Calculations on SnMoS2Se2 in Pm (at 2 GPa) with r2SCAN meta-GGA yield a density of states within about 0.2 eV of the Fermi level of 0.304 states/eV per atom.
With DFT (PBEsol), we obtain for Ba₂NiLi₃Si₂ in No. 156 a density of states within about 0.2 eV of the Fermi level of 0.456 states/eV per atom, a shear modulus (Hill average) of 16.10 GPa, a Young's modulus (Hill average) of 42.49 GPa, an elastic constant C11 of 91.47 GPa, an elastic constant C12 of 28.70 GPa and an elastic constant C13 of 12.83 GPa.
With vdW-DF-cx, we obtain for Sr₄AuCu₃ in No. 25 a density of states within about 0.2 eV of the Fermi level of 0.526 states/eV per atom.
Calculations on NbAg₂ in No. 191 with PBEsol+SOC yield a density of states within about 0.2 eV of the Fermi level of 0.329 states/eV per atom and a mean Fermi velocity of 4.775 10⁵ m/s.